Simulation summary

| Compound | Symmetry | Case | Theory | Remark | Result |
|---|---|---|---|---|---|
| InAl7N8 | Cm | Ba on In's site, an ordered alloy | r2SCAN | - | Bader charge of the Ba atom in charge state +1 1.35 e; Bader charge of the Ba atom in charge state -1 1.24 e |
| Ga3AlP4 | P-43m | barium atom occupying an aluminum lattice site, alloy with ordered site occupancies | r2SCAN | this charge state isn't settled | Bader charge of the Ba atom in charge state +2 1.37 e; Bader charge of the Ba atom in charge state +1 1.28 e |